SrNiSiGe2 in Fmm2 was studied in hybrid DFT (HSE06), where its density of states within about 0.4 eV of the Fermi energy equals 0.272 states/eV per atom and its energy of mixing ΔE_mix (reference states: SrNiSi3 and SrNiGe3, both in space group I4mm) equals 14.40 meV/atom.
Cu2HgSnSeSTe2 in P1 was studied in DFT (r2SCAN), where its density of states within about 0.4 eV of the Fermi energy equals 0.111 states/eV per atom, its highest Γ-point phonon frequency of the simulation cell equals 295.4 cm^-1 and its energy of mixing ΔE_mix (reference states: Cu2HgSnSe2Te2 and Cu2HgSnS2Te2, both in space group C2) equals 0.381 meV/atom.
Sc2Au2ZnCu in I4/mmm was studied in DFT (PBEsol), where its density of states within about 0.4 eV of the Fermi energy equals 0.314 states/eV per atom, its Hill shear modulus equals 50.52 GPa, its Hill Young's modulus E_H equals 133.2 GPa, its elastic stiffness coefficient c11 equals 226.7 GPa, its elastic stiffness coefficient c12 equals 40.29 GPa and its elastic stiffness coefficient c13 equals 87.12 GPa.
ScAuAg in P4/mmm was studied in DFT-LDA, where its density of states within about 0.4 eV of the Fermi energy equals 0.354 states/eV per atom.
PbSi5C4Ge2 in P3m1 was studied in LAK, where its density of states within about 0.4 eV of the Fermi energy equals 0.133 states/eV per atom.
Pd3PtSn4 in Pm was studied in DFT (PBEsol), where its density of states within about 0.4 eV of the Fermi energy equals 0.267 states/eV per atom, its highest Γ-point phonon frequency of the simulation cell equals 191.4 cm^-1 and its energy of mixing ΔE_mix (reference states: PdSn and PtSn, both in space group Pnma) equals -7.195 meV/atom.
Within vdW-DF3-opt2, BaSn2 in P63/mmc is found to have a density of states within about 0.4 eV of the Fermi energy of 0.337 states/eV per atom.
Within OFR2, Rh4NiPtAl6 in I4/mmm is found to have a density of states within about 0.4 eV of the Fermi energy of 0.430 states/eV per atom.
Within DFT (PBEsol), HfCu in Cmme is found to have a density of states within about 0.4 eV of the Fermi energy of 0.522 states/eV per atom.
BaSrAu2Sn in C2 was studied in DFT-LDA, where its density of states within about 0.4 eV of the Fermi energy equals 0.413 states/eV per atom.
Within DFT (r2SCAN), Mg4Pt3AuSb4 in P-43m (remark: doubtful) is found to have a density of states within about 0.4 eV of the Fermi energy of 0.286 states/eV per atom and an energy of mixing ΔE_mix (reference states: MgPtSb and MgAuSb, both in space group F-43m) of -24.59 meV/atom.
Within r2SCAN+rVV10, NiAgCu3Al2 in Cm is found to have a density of states within about 0.4 eV of the Fermi energy of 0.302 states/eV per atom.
zinc-blende indium bismuthide was studied in vdW-DF3-opt1, where its density of states within about 0.4 eV of the Fermi energy equals 0.149 states/eV per atom.
Within hybrid DFT (HSE06), Ti6C3N2 in C2/m is found to have a density of states within about 0.4 eV of the Fermi energy of 0.276 states/eV per atom.
W2GeSi3 in P4/nmm was studied in DFT (PBEsol), where its density of states within about 0.4 eV of the Fermi energy equals 0.163 states/eV per atom, its Hill shear modulus equals 185.5 GPa, its Hill Young's modulus E_H equals 435.1 GPa, its elastic stiffness coefficient c11 equals 476.9 GPa, its elastic stiffness coefficient c12 equals 66.82 GPa and its elastic stiffness coefficient c13 equals 102.0 GPa.
Sr2Ag4Ga2SnSi in C2 was studied in rev-vdW-DF2, where its density of states within about 0.4 eV of the Fermi energy equals 0.407 states/eV per atom.
Si2Ge3C in Imm2 was studied in r2SCAN-L, where its density of states within about 0.4 eV of the Fermi energy equals 0.037 states/eV per atom and its energy of mixing ΔE_mix (reference states: Si5C and Ge5C, both in space group Imm2) equals 67.79 meV/atom.
PdNb2S4Se2 in C2/m was studied in rVV10, where its density of states within about 0.4 eV of the Fermi energy equals 0.187 states/eV per atom.
Sc3Co6In2Ga in C2/m was studied in DFT-LDA, where its density of states within about 0.4 eV of the Fermi energy equals 0.519 states/eV per atom.
Within optB88-vdW, TiSnS2Se2 in P1 is found to have a density of states within about 0.4 eV of the Fermi energy of 0.287 states/eV per atom.
Ti3C2P in P63/mmc was studied in N12, where its density of states within about 0.4 eV of the Fermi energy equals 0.388 states/eV per atom.
CuIr3 in Cmmm was studied in DFT (r2SCAN), where its density of states within about 0.4 eV of the Fermi energy equals 1.268 states/eV per atom and its highest Γ-point phonon frequency of the simulation cell equals 216.4 cm^-1.
Within DFT (PBEsol), Ga3AsBi2 in Cmc21 is found to have a density of states within about 0.4 eV of the Fermi energy of 0.107 states/eV per atom, a Hill shear modulus of 26.15 GPa, a Hill Young's modulus E_H of 66.54 GPa, a Poisson's ratio (Voigt–Reuss–Hill average) of 0.272, a longitudinal sound velocity v_l (polycrystalline) of 3.492 km s⁻¹ and a polycrystalline transverse sound velocity of 1.954 km s⁻¹.
Sn5C4Si3 in P3m1 was studied in SCAN+rVV10, where its density of states within about 0.4 eV of the Fermi energy equals 0.260 states/eV per atom.